## bare Ir(111) surface, surface Ir atom (bonded to 9 Ir, and to Cl and Al of the adsorbate; 0.1 Å above the adsorbate-free surface's top heavy atom) beside intact adsorbed AlMeCl2, areal coverage of 0.98 per square nanometer
r2SCAN on r2SCAN+rVV10 geometries results
ground-state QTAIM charge of Ir: 0.03 e
final-state Bader charge of Ir, including the core-hole charge: -0.12 e